We ran r²SCAN on Ag at the Σ9 (221)[1-10] symmetric tilt grain boundary in fcc Cu (substituting on the most compressed Cu site, one solute atom per 0.77 nm²) (remark: this method missed its lab check) and found that its segregation energy from a substitutional site in bulk Cu (negative if bound) is 0.04 eV.